First-principles data

r2SCAN run on TiWTa2Si4 in Pmm2, #25 finished: cell parameter a = 3.012 Å, unit-cell parameter b = 7.881 Å, lattice parameter c = 5.171 Å, calculated density = 9.551 g/cc, average nearest-neighbour interatomic distance = 2.591 Å
PBE run on Mo2W5 in I4/mmm, #139 finished: cell parameter a = 3.179 Å, lattice parameter c = 22.25 Å, calculated density = 16.41 g/cc, average nearest-neighbour interatomic distance = 2.751 Å, minimum first-shell distance around W = 2.749 Å, longest center-to-vertex distance in the W coordination polyhedron = 2.758 Å
PBEsol run on CoGe2 in Cmce, #64, at 8 GPa finished: cell parameter a = 10.60 Å, unit-cell parameter b = 5.510 Å, lattice parameter c = 5.511 Å, calculated density = 8.428 g/cc, average nearest-neighbour interatomic distance = 2.405 Å, minimum first-shell distance around Ge = 2.398 Å; vs experimental value: CoGe2 (face-centered orthorhombic) at ambient pressure: density = 7.5 g/cm³
PBEsol run on GeBiSbSe4 in I-4m2, #119 finished: cell parameter a = 5.712 Å, lattice parameter c = 11.28 Å, calculated density = 6.490 g/cc, average nearest-neighbour interatomic distance = 2.798 Å, minimum first-shell distance around Se = 2.731 Å, longest center-to-vertex distance in the Se coordination polyhedron = 2.910 Å